Calculated properties

## wurtzite gallium nitride (P6₃mc, No. 186), Ca-for-Ga substitution adjacent to a P-for-N substitution, charge +1
r²SCAN results
remark: such values missed their lab check, which had only other elements
Ga 2p EB(defective) − EB(pristine) in the initial-state picture for an atom 2.4 Å from the defect centre: 1.29 eV
mean initial-state Ga 2p binding energy shift of 2 atoms at 2.5 Å from the defect centre, relative to the pristine crystal: 0.72 eV
Ga 2p EB(defective) − EB(pristine) in the initial-state picture for an atom 3.5 Å from the defect centre: 0.16 eV
mean initial-state Ga 2p binding energy shift of 2 atoms at 4.1 Å from the defect centre, relative to the pristine crystal: 0.56 eV
Ga 2p EB(defective) − EB(pristine) in the initial-state picture for an atom 5.3 Å from the defect centre: 1.35 eV